Simulation summary

We ran r2SCAN with half a core hole on an O atom (neighbours Ga at 1.84 Å (which has 4 O), Zn at 1.90 Å (3 O), Zn at 1.95 Å (4 O); 2.86 Å from the defect) at an O vacancy (charge 0; the missing O was bonded to 4 Zn; nearest metals Zn at 1.6 Å, Zn at 1.7 Å, Zn at 1.7 Å, Zn at 2.0 Å and Zn at 3.1 Å) in amorphous Ga-Zn oxide (Ga:Zn = 1:5) (remark: such values missed their lab check; a learned potential made the glass) and found that its O K-edge onset energy relative to that of the same atom in the defect-free cell is -0.26 eV and its shift in the center of gravity of the O K-edge absorption relative to the same atom without the defect is -0.08 eV.

When an O atom (neighbours In at 1.99 Å (which has 4 O), In at 2.02 Å (5 O), Ga at 2.05 Å (5 O); 2.85 Å from the defect) at an O vacancy (charge +2; the missing O was bonded to 1 In and 2 Ga; nearest metals Ga at 2.4 Å, In at 2.5 Å, Ga at 2.5 Å, In at 3.1 Å and Ga at 3.6 Å) in amorphous In-Ga oxide (In:Ga = 1:2) is calculated with r2SCAN with a full core hole (remark: such values missed their lab check; a learned potential made the glass; includes a lasting rearrangement of the glass), the O K-edge onset energy relative to that of the same atom in the defect-free cell is -1.62 eV and the shift in the center of gravity of the O K-edge absorption relative to the same atom without the defect is 0.67 eV.

When an O atom (neighbours Ga at 1.97 Å (which has 5 O), In at 2.24 Å (4 O), In at 2.24 Å (6 O), In at 2.28 Å (5 O); 2.61 Å from the defect) at an O vacancy (charge 0; the missing O was bonded to 3 In and 1 Ga; nearest metals In at 1.7 Å, In at 2.0 Å, Ga at 2.4 Å, In at 2.7 Å and In at 3.6 Å) in non-crystalline In-Ga oxide of metal composition In:Ga = 3:1 is calculated with r2SCAN with a full core hole (remark: such values missed their lab check; a learned potential made the glass), the O K-edge onset energy relative to that of the same atom in the defect-free cell is -0.19 eV and the shift in the center of gravity of the O K-edge absorption relative to the same atom without the defect is 0.07 eV.

When an O atom (neighbours Ga at 1.83 Å (which has 4 O), Zn at 1.92 Å (4 O), Zn at 1.92 Å (4 O); 3.45 Å from the defect) at an O vacancy (charge +2; the missing O was bonded to 4 Zn; nearest metals Zn at 2.2 Å, Zn at 2.5 Å, Zn at 2.6 Å, Ga at 3.3 Å and Ga at 3.6 Å) in amorphous oxide with a metal composition of In:Ga:Zn = 1:1:2 is calculated with LAK with a full core hole on r2SCAN geometries (remark: such values missed their lab check; a learned potential made the glass), the O K-edge onset energy relative to that of the same atom in the defect-free cell is -0.55 eV and the shift in the center of gravity of the O K-edge absorption relative to the same atom without the defect is 0.20 eV.

When an O atom (neighbours In at 2.08 Å (which has 5 O), In at 2.12 Å (5 O), In at 2.15 Å (6 O); 3.88 Å from the defect) at an O vacancy (charge 0; the missing O was bonded to 3 In; nearest metals In at 1.6 Å, In at 1.7 Å, In at 2.0 Å and In at 3.8 Å) in non-crystalline In-Zn oxide of metal composition In:Zn = 5:1 is calculated with r2SCAN with a full core hole (remark: such values missed their lab check; a learned potential made the glass), the O K-edge onset energy relative to that of the same atom in the defect-free cell is -0.23 eV and the shift in the center of gravity of the O K-edge absorption relative to the same atom without the defect is 0.34 eV.

We ran LAK with a full core hole on r2SCAN geometries on an O atom (neighbours Zn at 1.93 Å (which has 4 O), Zn at 2.07 Å (3 O), In at 2.16 Å (6 O), In at 2.41 Å (6 O); 3.54 Å from the defect) at an O vacancy (charge 0; the missing O was bonded to 1 In and 2 Zn; nearest metals Zn at 1.7 Å, In at 1.8 Å, Zn at 2.4 Å, In at 3.5 Å and In at 3.5 Å) in non-crystalline In-Zn oxide of metal composition In:Zn = 2:1 (remark: such values missed their lab check; a learned potential made the glass; includes a lasting rearrangement of the glass) and found that its O K-edge onset energy relative to that of the same atom in the defect-free cell is 0.48 eV and its shift in the center of gravity of the O K-edge absorption relative to the same atom without the defect is 0.01 eV.

When an O atom (neighbours Zn at 2.02 Å (which has 4 O), Zn at 2.06 Å (4 O), Zn at 2.08 Å (4 O), In at 2.13 Å (5 O); 2.32 Å from the defect) at an O vacancy (charge +2; the missing O was bonded to 3 In and 2 Zn; nearest metals Zn at 2.2 Å, In at 2.4 Å, In at 2.4 Å, Zn at 2.4 Å and In at 2.6 Å) in non-crystalline In-Zn oxide of metal composition In:Zn = 1:2 is calculated with r2SCAN with a full core hole (remark: such values missed their lab check; a learned potential made the glass), the O K-edge onset energy relative to that of the same atom in the defect-free cell is 0.33 eV and the shift in the center of gravity of the O K-edge absorption relative to the same atom without the defect is -0.26 eV.

When an O atom (of a hydroxyl; neighbours Ga at 1.84 Å (which has 4 O), Zn at 2.08 Å (4 O); H at 0.981 Å; 0.98 Å from the defect) at interstitial H (charge +1; as a hydroxyl; nearest metals Ga at 2.4 Å, Zn at 2.5 Å, Ga at 3.0 Å, Ga at 3.1 Å and Ga at 3.2 Å) in non-crystalline Ga-Zn oxide of metal composition Ga:Zn = 5:1 is calculated with r2SCAN with a full core hole (remark: such values missed their lab check; a learned potential made the glass), the O K-edge onset energy relative to that of the same atom in the defect-free cell is 1.68 eV and the shift in the center of gravity of the O K-edge absorption relative to the same atom without the defect is 0.64 eV.

When an O atom (of a hydroxyl; neighbours Zn at 1.99 Å (which has 4 O), Zn at 2.01 Å (4 O), Zn at 2.03 Å (5 O); H at 0.985 Å; 0.99 Å from the defect) at interstitial H (charge +1; as a hydroxyl; nearest metals Zn at 2.4 Å, Zn at 2.4 Å, Zn at 2.4 Å, Ga at 2.6 Å and Zn at 2.8 Å) in non-crystalline Ga-Zn oxide of metal composition Ga:Zn = 1:2 is calculated with r2SCAN with a full core hole (remark: such values missed their lab check; a learned potential made the glass; includes a lasting rearrangement of the glass), the O K-edge onset energy relative to that of the same atom in the defect-free cell is 1.71 eV and the shift in the center of gravity of the O K-edge absorption relative to the same atom without the defect is 1.17 eV.

We ran r2SCAN with half a core hole on an O atom (neighbours Zn at 1.91 Å (which has 4 O), Zn at 1.91 Å (4 O), Zn at 1.96 Å (4 O), Zn at 2.30 Å (5 O); 2.58 Å from the defect) at an O vacancy (charge +2; the missing O was bonded to 1 In and 2 Zn; nearest metals Zn at 2.2 Å, Zn at 2.3 Å, In at 2.4 Å, Zn at 3.1 Å and In at 3.1 Å) in amorphous In-Ga-Zn oxide (In:Ga:Zn = 2:1:3) (remark: such values missed their lab check; a learned potential made the glass) and found that its O K-edge onset energy relative to that of the same atom in the defect-free cell is -0.25 eV and its shift in the center of gravity of the O K-edge absorption relative to the same atom without the defect is 0.01 eV.

We ran LAK with a full core hole on r2SCAN geometries on an O atom (of a hydroxyl; neighbours Ga at 1.92 Å (which has 6 O), Zn at 2.03 Å (5 O), In at 2.59 Å (6 O); H at 0.984 Å; 0.98 Å from the defect) at interstitial H (charge +1; as a hydroxyl; nearest metals Ga at 2.4 Å, Zn at 2.4 Å, Zn at 2.7 Å, In at 3.0 Å and In at 3.2 Å) in amorphous oxide with a metal composition of In:Ga:Zn = 3:1:1 (remark: such values missed their lab check; a learned potential made the glass) and found that its O K-edge onset energy relative to that of the same atom in the defect-free cell is 2.07 eV and its shift in the center of gravity of the O K-edge absorption relative to the same atom without the defect is 0.92 eV.

We ran r2SCAN with a full core hole on the O atom (of those within 4 Å) whose 1s level changes most at an O vacancy (charge +2) in amorphous oxide with a metal composition of In:Ga:Zn = 2:1:1 (remark: such values missed their lab check; a learned potential made the glass; some sites aren't minima in HSE06; some sites include a lasting rearrangement of the glass) and found that its chemical shift of the O K-edge NEXAFS onset from the same atom's defect-free value, mean across 34 sites is -0.07 eV, its O K-edge absorption onset shift relative to the same atom without the defect, minimum over 34 sites is -1.05 eV, its change in onset energy of an atom's O K-edge absorption on introducing the defect, highest of 34 sites is 0.59 eV, its site-to-site variation in the shift of the oxygen K-edge onset (1σ, 34 sites) is 0.39 eV, its O K-edge onset shift relative to the same atom without the defect, averaged over the 4 sites bonded to 2 In and 1 Ga is -0.17 eV and its mean O K-edge threshold shift with respect to the defect-free structure at the same site, 4 sites bonded to 2 In, 1 Ga and 1 Zn is 0.02 eV.

When an O atom (neighbours Ga at 1.85 Å (which has 4 O), Ga at 1.91 Å (5 O), Ga at 1.96 Å (5 O); 2.31 Å from the defect) at an O vacancy (charge +2; the missing O was bonded to 4 Ga; nearest metals Ga at 2.1 Å, Ga at 2.2 Å, Ga at 2.3 Å, Ga at 2.5 Å and Ga at 3.4 Å) in glassy Ga2O3 is calculated with r2SCAN with a full core hole (remark: such values missed their lab check; a learned potential made the glass), the O K-edge onset energy relative to that of the same atom in the defect-free cell is 0.57 eV and the shift in the center of gravity of the O K-edge absorption relative to the same atom without the defect is -0.07 eV.

We ran r2SCAN with a full core hole on an O atom (of a hydroxyl; neighbours Zn at 2.01 Å (which has 4 O), Ga at 2.04 Å (5 O), Zn at 2.23 Å (5 O); H at 0.987 Å; 0.99 Å from the defect) at interstitial H (charge +1; as a hydroxyl; nearest metals In at 2.5 Å, Zn at 2.5 Å, Zn at 2.5 Å, Ga at 2.7 Å and Ga at 3.0 Å) in amorphous oxide with a metal composition of In:Ga:Zn = 3:1:2 (remark: such values missed their lab check; a learned potential made the glass) and found that its O K-edge onset energy relative to that of the same atom in the defect-free cell is 1.61 eV and its shift in the center of gravity of the O K-edge absorption relative to the same atom without the defect is 0.86 eV.

When an O atom (of a hydroxyl; neighbours In at 2.26 Å (which has 6 O), In at 2.28 Å (7 O), In at 2.39 Å (6 O), In at 2.54 Å (6 O); H at 0.981 Å; 0.98 Å from the defect) at interstitial H (charge +1; as a hydroxyl; nearest metals In at 2.6 Å, In at 2.7 Å, In at 2.7 Å, Ga at 2.8 Å and In at 3.0 Å) in amorphous oxide with a metal composition of In:Ga:Zn = 3:2:1 is calculated with LAK with a full core hole on r2SCAN geometries (remark: such values missed their lab check; a learned potential made the glass), the O K-edge onset energy relative to that of the same atom in the defect-free cell is 2.16 eV and the shift in the center of gravity of the O K-edge absorption relative to the same atom without the defect is 1.02 eV.

When an O atom (neighbours Zn at 1.95 Å (which has 4 O), Zn at 2.12 Å (4 O), In at 2.19 Å (5 O), In at 2.35 Å (6 O); 2.2 Å from the defect) at an O vacancy (charge +2; the missing O was bonded to 1 In and 4 Zn; nearest metals Zn at 2.0 Å, Zn at 2.1 Å, Zn at 2.3 Å, In at 2.4 Å and Zn at 3.0 Å) in non-crystalline In-Zn oxide of metal composition In:Zn = 1:3 is calculated with r2SCAN with half a core hole (remark: such values missed their lab check; a learned potential made the glass; includes a lasting rearrangement of the glass), the O K-edge onset energy relative to that of the same atom in the defect-free cell is 0.04 eV and the shift in the center of gravity of the O K-edge absorption relative to the same atom without the defect is -0.05 eV.

We ran r2SCAN with a full core hole on an O atom (of a hydroxyl; neighbours Ga at 1.88 Å (which has 4 O), Ga at 1.96 Å (4 O); H at 0.991 Å; 0.99 Å from the defect) at interstitial H (charge +1; as a hydroxyl; nearest metals Ga at 2.4 Å, Ga at 2.4 Å, In at 2.9 Å, In at 3.1 Å and Ga at 3.1 Å) in amorphous oxide with a metal composition of In:Ga:Zn = 2:2:1 (remark: such values missed their lab check; a learned potential made the glass) and found that its O K-edge onset energy relative to that of the same atom in the defect-free cell is 2.11 eV and its shift in the center of gravity of the O K-edge absorption relative to the same atom without the defect is 0.92 eV.

When an O atom (of a hydroxyl; neighbours Ga at 1.93 Å (which has 4 O), Zn at 2.00 Å (4 O), Ga at 2.29 Å (5 O); H at 0.968 Å; 0.97 Å from the defect) at interstitial H (charge +1; as a hydroxyl; nearest metals Ga at 2.5 Å, Zn at 2.5 Å, Ga at 2.7 Å, Ga at 3.4 Å and In at 3.4 Å) in amorphous InGaZnO4 (cooled at 270 K/ps) is calculated with LAK with a full core hole on r2SCAN geometries (remark: such values missed their lab check; a learned potential made the glass), the O K-edge onset energy relative to that of the same atom in the defect-free cell is 1.09 eV and the shift in the center of gravity of the O K-edge absorption relative to the same atom without the defect is 0.53 eV.

We ran r2SCAN with a full core hole on an O atom (neighbours Zn at 1.96 Å (which has 4 O), In at 2.06 Å (5 O), In at 2.10 Å (5 O); 2.63 Å from the defect) at an O vacancy (charge 0; the missing O was bonded to 2 Ga and 1 Zn; nearest metals Ga at 1.5 Å, Zn at 1.8 Å, In at 2.5 Å, Ga at 3.0 Å and Zn at 3.2 Å) in amorphous oxide with a metal composition of In:Ga:Zn = 2:3:1 (remark: such values missed their lab check; a learned potential made the glass) and found that its O K-edge onset energy relative to that of the same atom in the defect-free cell is -0.86 eV and its shift in the center of gravity of the O K-edge absorption relative to the same atom without the defect is -0.12 eV.

When an O atom (neighbours Zn at 1.96 Å (which has 3 O), Zn at 2.00 Å (4 O), In at 2.16 Å (5 O), In at 2.20 Å (4 O); 2.58 Å from the defect) at an O vacancy (charge 0; the missing O was bonded to 2 In and 1 Zn; nearest metals In at 1.8 Å, Zn at 2.0 Å, In at 2.1 Å, In at 3.5 Å and Ga at 3.5 Å) in amorphous In-Ga-Zn oxide (In:Ga:Zn = 4:2:3) is calculated with LAK with a full core hole on r2SCAN geometries (remark: such values missed their lab check; a learned potential made the glass), the O K-edge onset energy relative to that of the same atom in the defect-free cell is 0.16 eV and the shift in the center of gravity of the O K-edge absorption relative to the same atom without the defect is -0.05 eV.

We ran r2SCAN with a full core hole on an O atom (neighbours In at 2.09 Å (which has 5 O), In at 2.10 Å (5 O), In at 2.13 Å (5 O), In at 2.26 Å (5 O); 2.72 Å from the defect) at an O vacancy (charge 0; the missing O was bonded to 3 In and 2 Zn; nearest metals In at 1.5 Å, In at 2.3 Å, In at 2.4 Å, Zn at 2.4 Å and Zn at 2.5 Å) in amorphous oxide with a metal composition of In:Ga:Zn = 4:1:1 (remark: such values missed their lab check; a learned potential made the glass) and found that its O K-edge onset energy relative to that of the same atom in the defect-free cell is -0.23 eV and its shift in the center of gravity of the O K-edge absorption relative to the same atom without the defect is -0.01 eV.

When an O atom (neighbours In at 2.04 Å (which has 5 O), In at 2.06 Å (6 O), In at 2.10 Å (5 O); 2.69 Å from the defect) at an O vacancy (charge 0; the missing O was bonded to 3 In and 1 Ga; nearest metals In at 1.7 Å, Ga at 1.8 Å, In at 2.2 Å, In at 2.6 Å and Ga at 3.0 Å) in non-crystalline In-Ga oxide of metal composition In:Ga = 1:1 is calculated with LAK with a full core hole on r2SCAN geometries (remark: such values missed their lab check; a learned potential made the glass), the O K-edge onset energy relative to that of the same atom in the defect-free cell is -0.26 eV and the shift in the center of gravity of the O K-edge absorption relative to the same atom without the defect is 0.22 eV.

We ran r2SCAN with a full core hole on an O atom (neighbours Ga at 1.83 Å (which has 4 O), Ga at 1.85 Å (4 O), Zn at 1.97 Å (4 O); 3.06 Å from the defect) at an O vacancy (charge +2; the missing O was bonded to 3 Ga; nearest metals Ga at 2.7 Å, Ga at 2.7 Å, Ga at 3.3 Å, Zn at 3.3 Å and Ga at 3.3 Å) in non-crystalline Ga-Zn oxide of metal composition Ga:Zn = 2:1 (remark: such values missed their lab check; a learned potential made the glass) and found that its O K-edge onset energy relative to that of the same atom in the defect-free cell is -0.11 eV and its shift in the center of gravity of the O K-edge absorption relative to the same atom without the defect is 0.02 eV.

We ran r2SCAN with a full core hole on an O atom (neighbours In at 2.08 Å (which has 5 O), In at 2.10 Å (6 O), In at 2.24 Å (6 O); 2.49 Å from the defect) at an O vacancy (charge 0; the missing O was bonded to 4 In; nearest metals In at 1.9 Å, In at 2.1 Å, In at 2.2 Å, In at 2.6 Å and In at 3.6 Å) in non-crystalline In-Ga oxide of metal composition In:Ga = 2:1 (remark: such values missed their lab check; a learned potential made the glass; it may ionize in a larger cell) and found that its O K-edge onset energy relative to that of the same atom in the defect-free cell is -0.01 eV and its shift in the center of gravity of the O K-edge absorption relative to the same atom without the defect is 0.02 eV.